Simulation summary

With PBEsol, we obtain for Cd substituting for Ga in Ga (Cmce) (1 in 32) a mean distance from the doped site to its 7 nearest neighbours of 2.745 Å and a change in volume per atom of 0.804 %.